First-principles data

Ge_W in a-W2N, avg. over sites; PBEsol on r2SCAN geometries (remark: not checked against measurements; a learned potential made the glass; sites were chosen for an easy hop of the host's atom); defect-pair binding energy with a neighbouring V_W (positive: attractive, negative: repulsive) 0.06 eV
Ga_W in a-W50Si20N30, avg. over sites; PBEsol on r2SCAN geometries (remark: not checked against measurements; a learned potential made the glass; some hops differ from the host atom's; only 2 sites gave a value; sites were chosen for an easy hop of the host's atom); defect-pair binding energy with a neighbouring V_W (positive: attractive, negative: repulsive) 0.34 eV; excess activation energy of vacancy-mediated hopping over W's own (hop barrier difference less vacancy binding) -1.74 eV
Re_W in a-W50Si20N30, avg. over sites; r2SCAN (remark: not checked against measurements; a learned potential made the glass; sites were chosen for an easy hop of the host's atom); defect-pair binding energy with a neighbouring V_W (positive: attractive, negative: repulsive) -0.04 eV; migration barrier into a neighboring W vacancy 1.18 eV; excess activation energy of vacancy-mediated hopping over W's own (hop barrier difference less vacancy binding) 0.01 eV